{"compound": "M-fergusonite ErNbO₄", "method": "r2SCAN meta-GGA", "formation energy from the elements [eV/atom]": -3.5}
{"compound": "RbCrF₄", "space_group": "Pbcm", "method": "r2SCAN+U", "formation energy from the elements [eV/atom]": -3.1}
{"compound": "Pr₂W₂O₉", "space_group": "P2₁/c", "method": "HSE06 hybrid DFT", "formation energy from the elements [eV/atom]": -2.8}
{"compound": "Mn₃Fe₁₃", "space_group": "Amm2", "method": "r2SCAN meta-GGA", "formation energy from the elements [eV/atom]": 0.1}
{"compound": "V₅CAs₃", "space_group": "P6₃/mcm", "method": "DFT (PBEsol)", "formation energy from the elements [eV/atom]": -0.5}
{"compound": "ZrAu₄", "space_group": "Pnma", "method": "r2SCAN meta-GGA", "formation energy from the elements [eV/atom]": -0.5}
{"compound": "Gd₃Pd₂", "space_group": "Pbam", "method": "r2SCAN meta-GGA", "formation energy from the elements [eV/atom]": -0.7}
{"compound": "Y₂Pd₅Zn₅", "space_group": "Pmmm", "method": "r2SCAN meta-GGA", "formation energy from the elements [eV/atom]": -0.7}